Calculated properties

Q: What does r²SCAN+rVV10 give for zb-AlN:In with In on 16.7% of cation sites (stress-free, one quasi-random Al40In8N48 cell) (remark: not checked against measurements)?
A: The energy referenced to the wurtzite polymorph is 15.6 meV per formula unit.

Q: What does r²SCAN+rVV10 give for zincblende ZnO with 4.17% In and 2.08% charge-compensating vacancies on the cation sublattice (stress-free, one quasi-random Zn45In2O48 cell) (remark: not checked against measurements)?
A: The energy referenced to the wurtzite polymorph is 20.0 meV per formula unit.

Q: What does r²SCAN+rVV10 give for cubic zinc-blende Al0.75Sc0.25N with 2.08% of the cations substituted by Zn and 2.08% by Si (stress-free, one quasi-random Al34Sc12SiZnN48 cell) (remark: not checked against measurements)?
A: The energy referenced to the wurtzite polymorph is 97.9 meV per formula unit.

Q: What does LDA give for layered hexagonal (held flat) GaN with Ca on 8.33% of the cation sites and Si on 8.33% of the cation sites (stress-free, one quasi-random Ga40Ca4Si4N48 cell) (remark: not checked against measurements)?
A: The energy referenced to the wurtzite polymorph is 409.2 meV per formula unit.

Task: estimate the GGA-PBEsol result for rock salt ZnO with Sr on 16.7% of the cation sites (stress-free, one quasi-random Zn40Sr8O48 cell) (remark: the same calculation in r2SCAN+rVV10 missed its lab check).
Answer: energy referenced to the wurtzite polymorph 173.0 meV per formula unit

Task: estimate the r²SCAN+rVV10 result for anion-substituted rock-salt GaN with O on 12.5% of the anion sublattice and compensating vacancies on 4.17% of the cation sublattice (stress-free, Ga46N42O6 cell) (remark: this method missed its lab check).
Answer: energy referenced to the wurtzite polymorph 760.1 meV per formula unit

Q: What does r²SCAN+rVV10 give for beryllium and silicon co-doped AlN, hexagonal BN-like polymorph with planarity enforced, 12.5% and 12.5% of cation sites respectively (stress-free, one quasi-random Al36Be6Si6N48 cell) (remark: not checked against measurements)?
A: The energy referenced to the wurtzite polymorph is 270.6 meV per formula unit.

Q: What does HSE06 on r²SCAN+rVV10 geometries give for zinc blende GaN with Lu on 8.33% of the cation sites (stress-free, one quasi-random Ga44Lu4N48 cell) (remark: not checked against measurements)?
A: The energy referenced to the wurtzite polymorph is 29.5 meV per formula unit.

Q: What does GGA-PBEsol give for zb-AlN:Er with Er on 33.3% of cation sites (stress-free, one quasi-random Al32Er16N48 cell) (remark: not checked against measurements)?
A: The energy referenced to the wurtzite polymorph is 92.9 meV per formula unit.

Task: estimate the LDA result for zinc and titanium co-doped GaN, hexagonal BN-like polymorph with planarity enforced, 8.33% and 8.33% of cation sites respectively (stress-free, one quasi-random Ga40Zn4Ti4N48 cell) (remark: not checked against measurements).
Answer: energy referenced to the wurtzite polymorph 365.4 meV per formula unit

Task: estimate the GGA-PBEsol result for Mg/Nb co-doped rocksalt GaN with 25% Mg and 12.5% Nb on the cation sites (stress-free, one quasi-random Ga30Mg12Nb6N48 cell) (remark: the same calculation in r2SCAN+rVV10 missed its lab check).
Answer: energy referenced to the wurtzite polymorph 356.7 meV per formula unit

Q: What does r²SCAN+rVV10 give for layered hexagonal (held flat) AlN with Zr on 12.5% of the cation sites and compensating vacancies on 4.17% of the cation sites (stress-free, one quasi-random Al40Zr6N48 cell) (remark: not checked against measurements)?
A: The energy referenced to the wurtzite polymorph is 147.3 meV per formula unit.

Q: What does r²SCAN give for calcium and tantalum co-doped AlN, hexagonal BN-like polymorph with planarity enforced, 8.33% and 4.17% of cation sites respectively (stress-free, one quasi-random Al42Ca4Ta2N48 cell) (remark: not checked against measurements)?
A: The energy referenced to the wurtzite polymorph is 196.9 meV per formula unit.

Task: estimate the GGA-PBEsol result for zb-AlN:La with La on 4.17% of cation sites (stress-free, one quasi-random Al46La2N48 cell) (remark: not checked against measurements).
Answer: energy referenced to the wurtzite polymorph 49.8 meV per formula unit

Task: estimate the r²SCAN+rVV10 result for zinc blende Ga0.75Sc0.25N with Y on 8.33% of the cation sites (stress-free, one quasi-random Ga32Sc12Y4N48 cell) (remark: not checked against measurements).
Answer: energy referenced to the wurtzite polymorph 70.8 meV per formula unit

Task: estimate the r²SCAN result for Ca/Hf co-doped rocksalt AlN with 8.33% Ca and 8.33% Hf on the cation sites (stress-free, one quasi-random Al40Ca4Hf4N48 cell) (remark: the same calculation in r2SCAN+rVV10 missed its lab check).
Answer: energy referenced to the wurtzite polymorph 315.9 meV per formula unit